ZnGaBO4 [I-4] / HSE06 / ΔE$_{f}$ -2.08 eV atom⁻¹
tetragonal SrAg$_{4}$In$_{2}$ [No. 139] / r²SCAN / ΔE$_{f}$ -0.22 eV atom⁻¹
triclinic InSn$_{2}$F$_{5}$ [No. 2] / r²SCAN / ΔE$_{f}$ -2.24 eV atom⁻¹
cubic FePd$_{3}$H [No. 221] / r²SCAN / ΔE$_{f}$ -0.13 eV atom⁻¹